Simulation summary

crystal, symmetry, case, theory, remark, result, measured
Ir₄PdNiSi₄, C2/m, -, BEEF-vdW, -, density of states within about 0.4 eV of the Fermi level 0.463 states/eV per atom; energy of mixing from NiIr2Si2 and PdIr2Si2 in the P-3m1 structure 7.316 meV/atom, -
NiMoTiHf, P4mm, "V_Ni⁰ center, 32-atom simulation cell, with respect to the elemental phases", optPBE-vdW, doubtful: it includes the strain energy of another functional's geometry, formation energy 1.92 eV, -
Hg₂Cd₂STe₃, Cm, -, PET-OMAD-S (machine-learned potential), -, formation energy -0.26 eV/atom, -
Zn₅Mg₃S₅Se₃, Pm, "Li_Zn center (site 4 of 5), 1 in every 10 substituted", GGA-PBEsol, doubtful, net spin moment of the cell 0.090 μB; largest spin moment on one atom 0.018 μB, -
Zr2CuTe4, I41/amd, "Ni substituting for Cu, 1 in 4", HSEsol, -, density of states within about 0.4 eV of the Fermi level 0.384 states/eV per atom, -
IrAuSn4, P4/mmm, "(101) surface, 3.8 Å film", HISS, doubtful, density of states within about 0.2 eV of the Fermi level 0.599 states/eV per atom, -
AlNi₇, Fm3̄m, "V_Ni⁰ center (next to 12 Ni), supercell size: 32 atoms", GGA-PBEsol, -, density of states within about 0.4 eV of the Fermi level 1.262 states/eV per atom; spin polarisation near the Fermi level -41.07 %; net spin moment of the cell 11.88 μB; largest spin moment on one atom 0.598 μB, -
KGeF2Cl, P21/m, "(010) surface, 11.7 Å film", HSE, -, mean distance to the nearest neighbour 2.102 Å; distance between the film's outermost nuclei 11.68 Å; shortest distance between two atoms 1.810 Å, -
TiS3, P21/m, "Pt substituting for S (site 1 of 3), 1 in 24", r2SCAN+rVV10, -, lattice constant a 4.920 Å; lattice constant b 3.407 Å; lattice constant c 8.900 Å; mean distance from the doped site to its nearest neighbour 2.254 Å; change in volume per atom -1.367 %, -
Pd₆Pt₂V, Fmmm, "Co_Pt center, 1 in every 6 substituted", r²SCAN, doubtful, density of states within about 0.4 eV of the Fermi level 0.937 states/eV per atom; spin polarisation near the Fermi level -15.82 %; net spin moment of the cell 2.586 μB; largest spin moment on one atom 2.347 μB, -
MnVB6, Cm, -, WC, -, magnetic moment 0.10 μB/atom, -
Ga₂In₂SSe₃, Pm, "ultrathin sheet, thickness 1 layer", rev-vdW-DF2, doubtful, ionization potential 6.25 eV, -
AgBSe₂, P1̄, -, v2-sregTM, -, electron effective mass 0.37 m_e, -
chalcopyrite copper aluminium disulphide, -, -, rVV10, -, calculated widest gap near the Fermi level 1.759 eV; calculated gap between filled and empty levels 1.759 eV, band gap = 3.5 eV (chalcopyrite)
SnPb₄Te₅, I4/mmm, -, HSEsol, -, calculated smallest direct gap 0.826 eV; hole mass (harmonic mean over directions) 0.129 m_e, "Pb0.8Sn0.2Te (alloy, Fm-3m): band gap = 0.21 eV (300 K, p-type, near-surface region, from extrapolation of capacitance curve, electrolyte capacitance-voltage)"
Sn₄Ag, P4/nbm, "(101) face, 4.4 Å slab", r²SCAN, -, surface energy 0.39 J/m2, -
Sc₂SbTe, R3̄m, "V_Sb⁰ center, supercell size: 28 atoms", HSE, -, density of states within about 0.4 eV of the Fermi level 0.468 states/eV per atom, -
FeRu₂Nb, P4/mmm, "(110) face, 11.0 Å slab", LDA, -, work function 4.92 eV, -
Bi₆S₁₁I, Cm, dopants far apart, HSE06+D3(BJ), -, calculated widest gap near the Fermi level 1.506 eV; calculated gap between filled and empty levels 1.506 eV, -
Ag₆GeSO₈, I4₁/amd, "Mg_Ag center (4-fold site), 1 in every 12 substituted", HSE, doubtful: it includes the strain energy of another functional's geometry, substitution energy -3.91 eV, -
KCsS, P4/nmm, "(100) face, 7.6 Å slab", MVS, -, ionization potential 2.96 eV, -
HfVBr6, P-31m, "Se substituting for Br, 1 in 18", PBEsol+DMFT, -, largest lasting moment of a d shell in the paramagnet 2.950 μB; largest instantaneous moment of a d shell 3.078 μB, -
PtSnO₄, C2/m, "ultrathin sheet, thickness 1 layer", optB86b-vdW, -, calculated band gap 2.11 eV, -
ZnMoZrHf, F4̄3m, "(110) face, 9.3 Å slab", v2-sregTM, -, work function 4.27 eV, -